{"formula": "pristine surface of amorphous Al₂O₃", "case": "Cl atom (bonded to B, and to Al of the surface; one of 2 alike) of intact adsorbed BCl3, coverage 0.90 per nm²", "xc": "r²SCAN ΔSCF on r²SCAN+rVV10 geometries", "remark": "its lab check passed, but had no case like this; one small patch, and a learned potential made the glass; at best metastable, as a reacted form is lower; a bond of the surface opens", "Cl 2p3/2 BE (vs. E_vac of the adsorbate-free surface, one-point calibration to experiment) [eV]": 205.53}